DFT results

Formula	Space group	Theory	ab-plane effective electron mass [m₀]
CaMoN₂	P6₃/mmc	r2SCAN meta-GGA	0.36